clean (100)-oriented TiC surface, inhibitor layer of butanethiol (bound by BuSH → C4H9S* + H*), 1.21 nm² cell, 0.8 molecules per nm² by r2SCAN+rVV10 => mean length of the S-Ti bonds to the surface 2.55 Å, mean length of the S-C bonds to the surface 1.79 Å, mean Bader charge of a molecule's largest adsorbed fragment -0.14 e, change in the cell's dipole moment from the uninhibited surface (positive if its positive end points outward) 0.57 e Å